DFT results

## MnNiP (P-62m), -3.6% biaxial strain in the (0001) plane, other dimensions held
DFT-LDA results
magnetization M: 0.0 μB/atom

## SrTiO$_3$ (R3m)
DFT (PBE) results
static k value: 117
experiment: SrTiO3 (Pm-3m): static permittivity 300 (microwave)

## TiPtS$_2$Se$_2$ (P3m1)
PBE+D3(BJ) results
theoretical E$_{gap}$: 0.0 eV

## MnZnS$_2$ (P$\bar{3}$m1), lattice fixed to that of MnZnSe$_2$
optB88-vdW results
maximum local spin moment: 4.565 Bohr magnetons

## TiRu$_2$Al (P4/mmm)
SevenNet-l3i5 (machine-learned potential) results
V/N: 14 Å^3/atom

## ReTe2 (P-3m1)
revPBE results
remark: doubtful: it includes the strain energy of another functional's geometry
ΔE relative to 2H: 114.9 meV per atom

## B11 ZrAg (P4/nmm)
r2SCAN meta-GGA results
lowest optical phonon frequency at Γ (imaginary shown as negative): 124.7 cm-1

## SnSiO4 (F-43m)
SCAN results
remark: doubtful
direction-averaged hole mass m$_h$ (harmonic mean): 2.529 mₑ